Computed values

Calculations on Pt3Ag2B (Cmcm) (slab: large) with RPBE (remark: −3.56 eV on another face) yield a DFT-RPBE adsorption energy of OH relative to that of OOH of -3.26 eV.